Task: estimate the SevenNet-l3i5 (machine-learned potential) result for ScBi<sub>2</sub>AlO<sub>6</sub> [R3, #146].
Answer: compression modulus 139 GPa

Task: estimate the rev-vdW-DF2 result for InGa3Se4 [Cm] (-0.8% biaxial strain in the (100) plane).
Answer: effective mass of electrons 0.09 m₀

Task: estimate the GFN1-xTB (tight binding) result for B<sub>3</sub>PAs<sub>2</sub> [Imm2, #44] (+0.8% biaxial strain in the (100) plane).
Answer: atomic volume 12.9 A^3/atom

Q: What does rev-vdW-DF2 give for Ge2SSe [Pmn21]?
A: The lattice parameter a is 3.787 Å, the cell length b is 10.82 Å, the lattice parameter c is 4.355 Å, the ρ is 4.771 g/cm3 and the average nearest-neighbor distance is 2.514 Å.

Task: estimate the PET-OMat-S (machine-learned potential) result for In<sub>3</sub>Ga<sub>3</sub>N<sub>4</sub>As<sub>2</sub> [Cm, #8].
Answer: min. optical phonon freq. at Γ (imag. as negative) 36.61 cm⁻¹

Q: What does r2SCAN give for CuAl<sub>3</sub> [P4/mmm, #123]?
A: The electronic density of states near the Fermi level (within about 0.2 eV) is 0.282 states/eV per atom, the G<sub>H</sub> is 61.05 GPa, the E<sub>VRH</sub> is 153.7 GPa, the relative energy E<sub>rel</sub> (reference: C2/m structure) is -47.44 meV atom⁻¹, the ν (Hill average) is 0.259 and the polycrystalline P-wave velocity is 6.753 km/s.

Task: estimate the rSCAN result for antifluorite Li<sub>2</sub>Te (+2.25% uniaxial strain along [001]).
Answer: calculated band gap 2.84 eV

Task: estimate the PBEsol result for Ga<sub>5</sub>AlN<sub>6</sub> [P3m1, #156].
Answer: lattice parameter a 3.170 Å, lattice parameter c 15.46 Å, ρ 5.673 g/cm3, average nearest-neighbor distance 1.931 Å, smallest first-neighbour distance of nitrogen 1.896 Å and d<sub>max</sub> from N to its first coordination shell 1.958 Å